Simulation summary

Formula	Case	Method	Remark	Binding energy of occupied level 19 (counted from the highest, with levels of like energy grouped) [eV]	Binding energy of occupied level 20 (counted from the highest, with levels of like energy grouped) [eV]	Binding energy of occupied level 21 (counted from the highest, with levels of like energy grouped) [eV]	Binding energy of occupied level 22 (counted from the highest, with levels of like energy grouped) [eV]
gaseous YCl3(thf)	name: trichloro(tetrahydrofuran)yttrium	G0W0@ωB97X-D3(BJ)//ωB97X-D3(BJ)	not checked against measurements	26.4	32.6	32.9	34.2
gaseous Nb(tBu)F4	name: (tert-butyl)tetrafluoroniobium	G0W0@ωB97X-D3(BJ)//ωB97X-D3(BJ)	not checked against measurements	23.0	25.9	35.3	36.2
gaseous SiI(OMe)2	name: iododimethoxosilicon	G0W0@ωB97X-D3(BJ)//ωB97X-D3(BJ)	not checked against measurements	22.7	23.2	31.4	31.9